Simulation summary

near-interface N vacancy in Si3N4/Si(111), 4.2 Å into the amorphous Si3N4 from interface 2, at a site bonded to 3 Si | HISS (remark: one site in one model; one charge is only metastable; includes a wider rearrangement of the stack; not converged with the cell's size; the same calculation in HSE06 missed its lab check) | transition level above valence band of Si (0/-1): 2.07 eV
SiO2 on Si(111) (model 2), Si dangling bond (backed by three Si, a centre of the Pb family) near the interface, 1.6 Å into the Si from interface 1 | TASK (remark: one site in one model; one charge is only metastable; the same calculation in HSE06 failed its lab check) | transition level above valence band of Si (+1/0): -0.31 eV
O vacancy near the interface of HfO2/SiO2 on Si(001), 1.1 Å into the amorphous HfO2 from interface 2, the first interface of SiO2 with HfO2, at a site bonded to 3 Hf | r2SCAN (remark: one site in one model; a metastable level in HSE06; the same calculation in HSE06 missed its lab check) | transition level above valence band of Si (+1/0): 0.70 eV
Si vacancy defect near the (001) Si/Si4O5N2 interface, 8.9 Å into the Si from interface 2, at a site bonded to 4 Si | TASK (remark: one site in one model; one charge is only metastable; a nearby site is lower; a lower state of another sort isn't counted; the same calculation in HSE06 missed its lab check) | transition level above valence band of Si (+2/+1): -0.36 eV
an O vacancy near the interface of Hf0.5Zr0.5O2/SiO2 on Si(001), 0.1 Å into the amorphous SiO2 from interface 3, the second interface of SiO2 with Hf0.5Zr0.5O2, at a site bonded to 2 Hf + 1 Zr | HSE06 (remark: one site in one model; this method missed its lab check) | transition level above valence band of Si (+1/0): 0.36 eV | transition level below conduction band of Si (+1/0): 0.77 eV | transition level above valence band of amorphous Hf0.5Zr0.5O2 (+1/0): 3.65 eV | transition level below conduction band of amorphous Hf0.5Zr0.5O2 (+1/0): 1.66 eV | transition level above valence band of amorphous SiO2 (+1/0): 4.22 eV | transition level below conduction band of amorphous SiO2 (+1/0): 3.26 eV
a Si dangling bond (backed by two N and one O) near the interface of Si2N2O on Si(001), 3.4 Å into the amorphous Si2N2O from interface 2 | HISS (remark: one site in one model; one charge is only metastable; the same calculation in HSE06 missed its lab check) | transition level above valence band of Si (+1/0): 1.99 eV | transition level above valence band of Si (+1/-1): 1.93 eV | transition level above valence band of Si (0/-1): 1.86 eV
a Si dangling bond (backed by three Si) with B in place of the Si near the interface of HfO2 on Si(001), 0.6 Å into the Si from interface 1, the upper (001) face of Si against HfO2 | HSE06 (remark: one site in one model; this method missed its lab check) | transition level above valence band of Si (0/-1): 0.85 eV
an O vacancy near the interface of Al2O3 on Si(001), 2.8 Å into the amorphous Al2O3 from interface 1, the upper (001) face of Si against Al2O3, at a site bonded to 3 Al | HISS (remark: one site in one model; a nearby site is lower; a lower state of another sort isn't counted; a lower structure may be missing; the same calculation in HSE06 missed its lab check) | transition level above valence band of Si (+2/0): 1.06 eV